Formula & Space group & lab value & Theory & Result \\
\hline
SrCaAlSi2 & Pnma & - & GGA-PBEsol & density ρ 3.13 g/cc; energy above the lowest-energy combination of other phases 93 meV atom⁻¹; N(E$_{F}$) 0.45 per eV per atom \\
LiOH & P4/nmm & density = 1.46 g/cm³ (293 K), cohesive energy = 1111.1 kJ/mol, or 3.8387 eV per atom (standard enthalpy of atomisation at 298 K) & r2SCAN+rVV10 & density ρ 1.56 g/cc; energy above the lowest-energy combination of other phases 7 meV atom⁻¹; cohesive energy per atom 3.93 eV/atom \\
Sr$_{3}$SiO$_{5}$ & P4/ncc & - & r²SCAN & modulus of rigidity (G) 51 GPa; modulus of elasticity 121 GPa \\
In$_{3}$GaS$_{4}$ & P2$_{1}$/m & - & r2SCAN+rVV10 & magnetic moment 0.0 μB per atom \\